Simulation summary

compound & space group & theory & result \\
\hline
ScSiO2N & Pna21 & DFT-r2SCAN & mass density 4.25 g/cm^3; formation energy with respect to competing phases 284 meV per atom; cohesive energy per atom 6.39 eV per atom \\
Cu₃ZrO₄ & #1 & DFT-r2SCAN & mass density 6.52 g/cm^3; formation energy with respect to competing phases 66 meV per atom; cohesive energy per atom 5.31 eV per atom; density of states at the Fermi energy 0.08 per eV per atom \\
CaHgSn & #62 & r2SCAN+rVV10 & mass density 7.62 g/cm^3; cohesive energy per atom 2.71 eV per atom; density of states at the Fermi energy 0.28 per eV per atom \\
W₂RuC & #187 & DFT-r2SCAN & mass density 15.76 g/cm^3; formation energy with respect to competing phases 93 meV per atom; cohesive energy per atom 7.47 eV per atom; density of states at the Fermi energy 0.44 per eV per atom \\